Computed values

* L21 AlCo2Hf, neutral cobalt vacancy, periodic cell with 32 atoms: r2SCAN meta-GGA (remark: doubtful) average outward movement of the atoms coordinating the defect site -0.042 Å, maximum host-atom displacement Δr_max 0.123 Å
* ZnTi4 (I4/mmm), neutral titanium on the zinc site, periodic cell with 25 atoms: r2SCAN meta-GGA average outward movement of the atoms coordinating the defect site 0.007 Å, maximum host-atom displacement Δr_max 0.054 Å
* ZnPt4SrSb (P-1), neutral platinum vacancy (site 2 of 4), periodic cell with 42 atoms: r2SCAN meta-GGA average outward movement of the atoms coordinating the defect site -0.100 Å, maximum host-atom displacement Δr_max 0.502 Å
* CrTi3Cu2S8 (R-3m), neutral chromium on the titanium site, periodic cell with 28 atoms: r2SCAN meta-GGA (remark: not the ground state) average outward movement of the atoms coordinating the defect site -0.026 Å, maximum host-atom displacement Δr_max 0.041 Å
* RhPt2Zn (Cmmm), neutral Pt vacancy, 32-atom cell: r2SCAN meta-GGA average outward movement of the atoms coordinating the defect site -0.054 Å, maximum host-atom displacement Δr_max 0.075 Å
* Zr8In2C3N3 (P-3m1), neutral Zr vacancy (next to 6 N), 48-atom cell: r2SCAN meta-GGA average outward movement of the atoms coordinating the defect site 0.117 Å, maximum host-atom displacement Δr_max 0.120 Å
* Cu3PdLa2 (Fmmm), neutral palladium vacancy, periodic cell with 36 atoms: r2SCAN meta-GGA average outward movement of the atoms coordinating the defect site -0.022 Å, maximum host-atom displacement Δr_max 0.030 Å
* Cu7P (Fm-3m), neutral phosphorus vacancy, periodic cell with 32 atoms: r2SCAN meta-GGA average outward movement of the atoms coordinating the defect site -0.030 Å, maximum host-atom displacement Δr_max 0.030 Å